First-principles data

1. GaBN2 (P-62m), external pressure of 1 GPa: LDA calculated band gap 2.0 eV
2. ScAl2BiO6 (R3): LAK calculated band gap 3.7 eV
3. SnGeO4 (Cmmm): HSE06@PBE calculated band gap 2.3 eV
4. Ba2LaTaO6 (R-3), at 16 GPa: GGA-PBE calculated band gap 3.8 eV
5. In6GeS (P-6m2): SCAN calculated band gap 0.0 eV
6. Ce2RuBiO6 (P4/mmm): LDA (remark: doubtful) calculated band gap 0.0 eV
7. KLaSn2O6 (P4/mmm), initial symmetry P4/mmm: PBEsol+D3 calculated band gap 1.1 eV
8. IrAl5 (R-3c), +1.6% biaxial strain in the (0001) plane: RPBE calculated band gap 0.0 eV
9. B2AsSb (R3m): GGA-PBE calculated band gap 0.7 eV
10. Ge (I4/mmm): r²SCAN calculated band gap 0.0 eV
11. KAu5 (P6/mmm): LDA calculated band gap 0.0 eV
12. LiF (Fm-3m): WC+SOC calculated band gap 8.7 eV; vs lab value: band gap 13.7 eV (single crystal, direct)
13. CdZn2S3 (P3m1), ε_[11-20] = -1.5%, uniaxial: HSE06@PBE calculated band gap 2.3 eV
14. HfSnS4, two-dimensional structure: LDA calculated band gap 0.2 eV
15. IrPtGe2 (Pmc2_1), -1.2% biaxial strain parallel to (010): GGA-PBE calculated band gap 0.0 eV
16. Mg2CdZnO4 (P3m1), P3m1 order with 40% unlike pairs: HSE06@PBE calculated band gap 2.4 eV